Calculated properties

Sr on W's site in 2H-WSe2 (P63/mmc) was studied in HSE06, where its Sr–Se nearest-neighbour bond length for charge 0 equals 2.78 angstrom, its Sr dopant offset from the lattice site at q = 0 equals 0.04 angstrom, its Sr–Se nearest-neighbour bond length for charge -1 equals 2.77 angstrom and its Sr dopant offset from the lattice site at q = -1 equals 0.02 angstrom.